DFT results

Within HSE06, Na<sub>6</sub>BiF<sub>12</sub> (space group No. 2) is found to have a calculated energy gap of 2.80 eV.